First-principles data

Within ωB97M-V//r2SCAN+rVV10, the reaction O-H* + O-Cu(hfac)* → (O)2Cu* + Hhfac (later ligand exchange; following O-H* + Cu(hfac)2 → O-Cu(hfac)* + Hhfac; the grafted Cu is bonded to one O and one OH of the surface) on amorphous SiO2 with 4.1 OH per nm² (1.45 nm² cell) (remark: r2SCAN+rVV10 missed its lab check on barriers; a higher saddle may lie on the way; a lower path may exist; may be largely strain; one patch of a glass that a learned potential made) is found to have an activation barrier of 1.29 eV, a reverse barrier (from the adsorbed products) of 0.38 eV and an overall barrier (largest rise from any state to a later one, desorption included) of 1.84 eV.